Calculated properties

Compound & Space group & Functional & Incompressibility [GPa] \\
\hline
GeSi$_{5}$Ta$_{2}$Ti & C2, monoclinic & PET-MAD-S 1.6 (machine-learned potential) & 151 \\
CoMo$_{2}$W$_{2}$ & Cm, monoclinic & EAM (force field) & 240 \\
FeMg$_{4}$Rh$_{5}$ & P4/mmm, tetragonal & MACE-MPA-0 (machine-learned potential) & 124 \\
NbNi$_{4}$ & Imma, orthorhombic & PBEsol & 231 \\
ordered Mg$_{0.8}$Zn$_{0.2}$S$_{0.2}$Te$_{0.6}$Se$_{0.2}$ & P1, triclinic & SevenNet-l3i5 (machine-learned potential) & 38 \\
Pd4Cu3Sn2 & C2/m & PET-MAD-S 1.6 (machine-learned potential) & 126 \\
Al$_{2}$Au$_{3}$NiZr$_{2}$ & P3m1, trigonal & EAM (force field) & 101 \\
Al$_{2}$NiY & Cmcm, orthorhombic & MACE-MPA-0 (machine-learned potential) & 82 \\
Co6LiZnGa4 & I4/mmm & SevenNet-0 (machine-learned potential) & 161 \\
GaIn$_{2}$Sb$_{3}$ & C2/m, monoclinic & PBEsol & 46 \\
ordered In$_{0.2}$Ga$_{0.2}$Al$_{0.6}$As$_{0.6}$Sb$_{0.4}$ & C222, orthorhombic & PET-OMat-S+D3(BJ) (machine-learned potential) & 60 \\
ordered Hf$_{0.25}$Ti$_{1.75}$N & Imm2, orthorhombic & MACE-MPA-0 (machine-learned potential) & 200 \\
La$_{2}$Ni & C2/m, monoclinic & PBEsol & 35 \\
Al$_{2}$CuLiSe$_{4}$ & I$\bar{4}$2m, tetragonal & PBEsol & 57 \\
ZrTi2Pt3Si3 & P3m1 & SevenNet-0 (machine-learned potential) & 154 \\
Fe2Pt2Ni3 & I4/mmm & PBEsol & 229 \\